DFT results

r2SCAN meta-GGA gives neutral germanium on the silicon site (Ge_Si) in ordered Ge0.75Si0.25 [R-3m] (Si-rich environment, 32 atoms per supercell) (remark: doubtful: it includes the strain energy of another functional's geometry) a formation enthalpy of -0.11 eV.